DFT (r2SCAN) gives a (112) slab of LiPd<sub>2</sub>Ga (space group No. 139) a γ<sub>surf</sub> of 1.15 J/m2. DFT (r2SCAN) predicts that a (01-12) slab of Zr<sub>8</sub>Tc (space group No. 148) has a γ<sub>surf</sub> of 1.81 J/m2. DFT (r2SCAN) gives a (20-21) slab of MgTaN<sub>2</sub> (space group No. 194) a γ<sub>surf</sub> of 2.09 J/m2. DFT (r2SCAN) gives a (101) slab of WRuB<sub>6</sub> (space group No. 44) a γ<sub>surf</sub> of 2.98 J/m2. DFT (r2SCAN) gives a (203) slab of HfWRe<sub>2</sub>N<sub>6</sub> (space group No. 63) (remark: may be polar) a γ<sub>surf</sub> of 2.50 J/m2. DFT (r2SCAN) predicts that a (0001) slab of Co<sub>2</sub>Be<sub>6</sub>B (space group No. 189) (remark: perhaps lowered by a distortion) has a γ<sub>surf</sub> of 1.80 J/m2. DFT (r2SCAN) gives a (113) slab of Mg<sub>3</sub>InGaSn<sub>3</sub>Sb<sub>8</sub> (space group No. 81) (remark: may be polar) a γ<sub>surf</sub> of 0.56 J/m2. DFT (r2SCAN) gives a (110) slab of Ba<sub>2</sub>Pd (space group No. 136) a γ<sub>surf</sub> of 0.44 J/m2. DFT (r2SCAN) predicts that a (113) slab of Pd<sub>5</sub>Ag<sub>3</sub>Au<sub>4</sub> (space group No. 115) has a γ<sub>surf</sub> of 1.20 J/m2. DFT (r2SCAN) gives a (112) slab of CsSnBi (space group No. 115) a γ<sub>surf</sub> of 0.17 J/m2. r2SCAN+rVV10 gives the (310) surface of Al5AsP4 (space group Cmc21) a γ<sub>surf</sub> of 1.04 J/m2. DFT (r2SCAN) predicts that a (010) slab of ZnBeS<sub>2</sub> (space group No. 31) has a γ<sub>surf</sub> of 0.62 J/m2. DFT (r2SCAN) gives a (210) slab of Ti<sub>2</sub>C (space group No. 136) a γ<sub>surf</sub> of 2.29 J/m2. r2SCAN+rVV10 gives a (10-12) slab of Mg<sub>2</sub>TeSe (space group No. 194) a γ<sub>surf</sub> of 0.63 J/m2. DFT (r2SCAN) gives the (100) surface of IrAlSi (space group Aea2) a γ<sub>surf</sub> of 2.41 J/m2. DFT (r2SCAN) gives the (010) surface of TlGaSi2O6 (space group P1) a γ<sub>surf</sub> of 1.20 J/m2.